Computed values

non-crystalline SiO2 with 4.1 surface OH groups per square nanometer, full inhibitor layer of 1-hexyne (bound by BuCCH + H* → C6H11*), 1.45 nm² cell, 3.4 molecules per nm² by r²SCAN+rVV10 (remark: one patch of a glass that a learned potential made; the slab has a lower form; this layer may not form) -> E_HOMO − E_vac of the slab -5.32 eV, vacuum-referenced conduction band minimum (CBM) of the slab -1.04 eV
Si(100)(2×1) with two F atoms per dimer (one on each Si), etch step (*Si)2(*SiF)SiF + CF2(g) → (*Si)2SiF-CF2-*SiF (CF2 inserting into the Si-Si dimer bond), 1.18 nm² cell by r²SCAN+rVV10 (remark: its k-points omit Γ, so the gap may be too wide) -> vacuum-referenced highest occupied eigenvalue of the slab prior to the step -6.77 eV, E_LUMO − E_vac of the slab before reaction -5.34 eV